Simulation summary

Crystal & Symmetry & Functional & Result \\
\hline
InNi$_2$Ta & Fm-3m & HSE & B$_0$ 192 GPa \\
Sr$_{3}$AsClBr$_{2}$ & P4/mmm, #123 & MS-B86bl & cell volume per atom 35.7 Å³/atom \\